First-principles data

ordered Sr₀.₇₅Ca₀.₂₅FeO₃ (Amm2) | r²SCAN+U | field gradient Vzz (Ca): -1.11 ×10²¹ V/m² | field gradient's asymmetry (Ca): 0.25 | quadrupole coupling size (Ca): 1.10 MHz | highest NQR line (Ca): 0.233 MHz | field gradient Vzz (Fe): 0.41 ×10²¹ V/m² | field gradient's asymmetry (Fe): 0.61
MgPdZn₆ (C2/m) | r2SCAN meta-GGA | field gradient Vzz (Mg): -1.22 ×10²¹ V/m² | field gradient's asymmetry (Mg): 0.12 | quadrupole coupling size (Mg): 5.87 MHz | highest NQR line (Mg): 1.76 MHz | field gradient Vzz (Pd): 3.60 ×10²¹ V/m² | field gradient's asymmetry (Pd): 0.24
TiFe6Sn6 (P6/mmm) | r2SCAN meta-GGA | field gradient Vzz (Ti): -3.04 ×10²¹ V/m² | field gradient's asymmetry (Ti): 0.00 | quadrupole coupling size (Ti): 18.2 MHz | highest NQR line (Ti): 3.90 MHz | field gradient Vzz (Fe): 3.66 ×10²¹ V/m² | field gradient's asymmetry (Fe): 0.93
YCoNiB2 (I-4m2) | r2SCAN meta-GGA | field gradient Vzz (Y): -6.31 ×10²¹ V/m² | field gradient's asymmetry (Y): 0.00 | field gradient Vzz (Co): -1.78 ×10²¹ V/m² | field gradient's asymmetry (Co): 0.00 | quadrupole coupling size (Co): 18.1 MHz | highest NQR line (Co): 3.87 MHz
Pt₂MnIn (Pmmn) | r2SCAN meta-GGA | field gradient Vzz (Mn): 0.79 ×10²¹ V/m² | field gradient's asymmetry (Mn): 0.78 | quadrupole coupling size (Mn): 6.33 MHz | highest NQR line (Mn): 1.74 MHz | field gradient Vzz (In): 1.11 ×10²¹ V/m² | field gradient's asymmetry (In): 0.53
Sc₂Cu₄Zn₅ (Fmmm) | r2SCAN meta-GGA | field gradient Vzz (Sc): 4.23 ×10²¹ V/m² | field gradient's asymmetry (Sc): 0.02 | quadrupole coupling size (Sc): 22.5 MHz | highest NQR line (Sc): 4.82 MHz | field gradient Vzz (Cu): -1.67 ×10²¹ V/m² | field gradient's asymmetry (Cu): 0.02
Cs₃Pb₄F₁₂ (Im3̄m) | r2SCAN meta-GGA | field gradient Vzz (F): 7.67 ×10²¹ V/m² | field gradient's asymmetry (F): 0.05
Pt4AuP (C2/c) | r2SCAN meta-GGA | field gradient Vzz (P): 3.28 ×10²¹ V/m² | field gradient's asymmetry (P): 0.50
YNb₂Si₂ (I4/mmm) | r2SCAN meta-GGA | field gradient Vzz (Y): -6.41 ×10²¹ V/m² | field gradient's asymmetry (Y): 0.00 | field gradient Vzz (Nb): 2.12 ×10²¹ V/m² | field gradient's asymmetry (Nb): 0.00 | quadrupole coupling size (Nb): 16.4 MHz | highest NQR line (Nb): 2.74 MHz
Li2EuSiO4 (I-42m) | r2SCAN meta-GGA | field gradient Vzz (Li): 0.28 ×10²¹ V/m² | field gradient's asymmetry (Li): 0.00 | quadrupole coupling size (Li): 0.269 MHz | highest NQR line (Li): 0.134 MHz | field gradient Vzz (Eu): -0.43 ×10²¹ V/m² | field gradient's asymmetry (Eu): 0.00
Zr₄GeP (P4/mcc) | r2SCAN meta-GGA | field gradient Vzz (Zr): 1.36 ×10²¹ V/m² | field gradient's asymmetry (Zr): 0.97 | quadrupole coupling size (Zr): 5.80 MHz | highest NQR line (Zr): 1.54 MHz | field gradient Vzz (Ge): 13.2 ×10²¹ V/m² | field gradient's asymmetry (Ge): 0.00
Sr3PtZn (P21/m) | r2SCAN meta-GGA | field gradient Vzz (Zn): -4.88 ×10²¹ V/m² | field gradient's asymmetry (Zn): 0.05 | quadrupole coupling size (Zn): 14.4 MHz | highest NQR line (Zn): 4.31 MHz
Ca3CuZn3 (C2/m) | r2SCAN meta-GGA | field gradient Vzz (Cu): 1.08 ×10²¹ V/m² | field gradient's asymmetry (Cu): 0.71 | quadrupole coupling size (Cu): 5.73 MHz | highest NQR line (Cu): 3.09 MHz
C₁₂H₂₈Cd₃N₃₀O₂ (C2) | r²SCAN+rVV10 | field gradient Vzz (O): -13.0 ×10²¹ V/m² | field gradient's asymmetry (O): 0.66 | quadrupole coupling size (O): 8.06 MHz | highest NQR line (O): 2.26 MHz
La₂MgPd₃Si₄ (P4̄m2) | r2SCAN meta-GGA | field gradient Vzz (La): 6.09 ×10²¹ V/m² | field gradient's asymmetry (La): 0.14 | quadrupole coupling size (La): 30.3 MHz | highest NQR line (La): 6.49 MHz | field gradient Vzz (Mg): -0.66 ×10²¹ V/m² | field gradient's asymmetry (Mg): 0.00
Cs4AuSb (C2/c) | r2SCAN meta-GGA | field gradient Vzz (Sb): 6.67 ×10²¹ V/m² | field gradient's asymmetry (Sb): 0.53 | quadrupole coupling size (Sb): 87.5 MHz | highest NQR line (Sb): 25.0 MHz